DFT results

ordered Cd0.6Hg0.4Se [I-4m2, no. 119] by PET-OMAD-S (machine-learned potential) → ΔHf -0.42 eV per atom
HfGeSi4N8 [Pm] by PBE (remark: doubtful) → ΔHf -0.89 eV per atom
In4N3As [Cm, no. 8] by LAK (remark: doubtful: it includes the strain energy of another functional's geometry) → ΔHf -0.03 eV per atom
ordered Sc0.4In0.4Al0.2N [Imm2, no. 44] by PBE → ΔHf -0.76 eV per atom
NiO8ICl [R3, no. 146] by r²SCAN+rVV10 → ΔHf -0.25 eV per atom
YSi2TaO8 [I-4m2] by PBE → ΔHf -2.96 eV per atom
NiAs-type vanadium monophosphide [P6_3/mmc, no. 194] by PBEsol → ΔHf -0.92 eV per atom; vs experimental value: formation enthalpy -255.2 kJ/mol (298 K)
NbPt2 [Immm, no. 71] by PBE → ΔHf -0.72 eV per atom
Cs6CuAgO2 [P-6m2] by r2SCAN → ΔHf -0.60 eV per atom
ordered Cd0.5Mg0.125Zn0.375Te [I-4m2, no. 119] by RPBE → ΔHf -0.50 eV per atom
Nb2CoCuSn2 [P3m1, no. 156] by PET-OMat-S (machine-learned potential) → ΔHf -0.05 eV per atom
Ba2Ti2S5O [I4/mmm] by PBEsol → ΔHf -1.94 eV per atom
ordered GeS0.5Se0.25Te0.25 [Pm, no. 6] by rev-vdW-DF2 → ΔHf -0.25 eV per atom
AgCu5I6 [Pm] by PBE → ΔHf -0.26 eV per atom
W2GeSi3 [Amm2] by PBEsol → ΔHf -0.32 eV per atom
ordered In0.75Ga0.25S, free-standing 2D crystal by PET-MAD-S 1.6 (machine-learned potential) → ΔHf -0.71 eV per atom
ordered Mg0.5Zn0.5GeO3 [C2/c, no. 15] by r2SCAN (remark: doubtful: it includes the strain energy of another functional's geometry) → ΔHf -2.06 eV per atom
Au2AgSn [P-6m2, no. 187] by PET-OMat-S (machine-learned potential) → ΔHf -0.06 eV per atom
BaEuTi2O6 [P4/mmm] by MACE-MPA-0 (machine-learned potential) → ΔHf -3.26 eV per atom
Zn2HfO4 [Fd-3m] by PBE (remark: doubtful: it includes the strain energy of another functional's geometry) → ΔHf -2.13 eV per atom
HfZr2TiNbN5 [Imm2, no. 44] by revTPSS (remark: doubtful: it includes the strain energy of another functional's geometry) → ΔHf -1.68 eV per atom
Si3Ge3N8 [Pm] by PBEsol → ΔHf -0.67 eV per atom
MnP-type NiSi [Pnma] by PBE (remark: doubtful: it includes the strain energy of another functional's geometry) → ΔHf -0.49 eV per atom; vs experimental value: formation enthalpy -20.5 kcal/mol (298 K, listed as formation energy)
B1 aluminium arsenide by optB88-vdW (remark: doubtful: it includes the strain energy of another functional's geometry) → ΔHf -0.27 eV per atom; vs experimental value: AlAs (zincblende, F-43m): formation enthalpy -116.3 kJ/mol (300 K)